DFT results

(11-20) hexagonal Ti4GaGeN2 surface in P-6m2, hexagonal, 7.5 Å film by LDA => calculated energy gap 0.00 eV
MnCo5Zn2 in I4/mmm, (100) surface, 10.0 Å film by r²SCAN => calculated energy gap 0.00 eV